Crystal & Space group & Functional & Result \\
\hline
VRu3Si2 & P4/mmm & r2SCAN & volume 12.7 Å³/atom \\
ZrMn6Fe6 & Cm & r2SCAN & shear modulus 77.8 GPa; Young's modulus 190 GPa; Poisson ratio 0.22; density 7.07 g/cm³; hydrostatic bulk modulus 113 GPa; universal anisotropy index 0.20 \\
Pd6PtAg5 & Immm & r2SCAN & reflectance (450 nm) 54 %; reflectance (550 nm) 60 %; reflectance (633 nm) 63 %; reflectance (650 nm) 64 % \\
AgSnCl6 & C2/m & r2SCAN+rVV10 shifted to the HSE06 gap & refractive index at 589 nm (at 55° from a) 1.81; refractive index at 589 nm (at 34° from c) 2.04; refractive index at 589 nm (along b) 2.51 \\
ordered IrGa0.25Al0.75 & P4/mmm & r2SCAN & unscreened plasma energy of free electrons 4.33 eV; least unscreened plasma energy over polarisations 4.19 eV; lowest plasmon 21.75 eV; sunlight absorbed by an opaque piece 49 %; daylight through a 10 nm film 32 %; width of hyperbolic range 0.00 eV \\
La3MnGaS7 & P63 & r2SCAN & quadrupole coupling size (Mn) 4.04 MHz; highest NQR line (Mn) 1.21 MHz; field gradient Vzz (Ga) -1.19 ×10²¹ V/m²; field gradient's asymmetry (Ga) 0.00; quadrupole coupling size (Ga) 4.92 MHz; highest NQR line (Ga) 2.46 MHz \\
Ra3MgNb2O9 & P-3m1 & r2SCAN & nearest neighbours (Nb–O) 1.93 Å; nearest neighbours (Mg–O) 2.17 Å; nearest neighbours (Ra–O) 2.92 Å \\
Pd8Ge2Se & C2/m & r2SCAN & nearest neighbours (Pd–Ge) 2.42 Å; nearest neighbours (Pd–Se) 2.58 Å \\
salesite basic copper iodate & - & r2SCAN+rVV10 & bulk modulus 36 GPa \\
BaPbGa4O8 & Imm2 & r2SCAN & electron mass (along c) 1.4 m_e; electron mass (along a) 2.0 m_e; electron mass (along b) 2.9 m_e \\
Mg14NiCu & Amm2 & r2SCAN & absorption of a small sphere in water (400 to 700 nm) 6.5 μm²/μm³; absorption of a small sphere in water (700 to 1350 nm) 1.8 μm²/μm³ \\
Ba5Bi3O & I4/mcm & r2SCAN+rVV10 & electron mass (in the ab plane) 1.1 m_e; electron mass (along c) 17 m_e \\
Cd2(SeO4)(OH)2 & C2/c & r2SCAN & mean Bader basin volume (Cd) 15.4 Å³; mean Bader basin volume (H) 2.2 Å³; mean Bader basin volume (Se) 8.3 Å³; mean Bader basin volume (O) 15.6 Å³ \\
CoSb2O3Br2 & P-1 & r2SCAN+U+rVV10 & electrons per atom (filled shells, Co 3d) 7.2; band centre from the valence band top (filled shells, Co 3d) -3.07 eV; electrons per atom (filled shells, Sb 5s) 1.6; band centre from the valence band top (filled shells, Sb 5s) -6.63 eV; electrons per atom (filled shells, Sb 5p) 1.6; band centre from the valence band top (filled shells, Sb 5p) -3.74 eV \\
ordered BaAuAs0.5P0.5 & P-6m2 & r2SCAN+rVV10 & absorption of a small sphere in water (400 to 700 nm) 13 μm²/μm³; absorption of a small sphere in water (700 to 1350 nm) 3.0 μm²/μm³ \\
magnesium hafnate & Cmcm & r2SCAN shifted to the HSE06 gap & refractive index at 589 nm (along a) 2.01; refractive index at 589 nm (along b) 1.99; refractive index at 589 nm (along c) 1.96 \\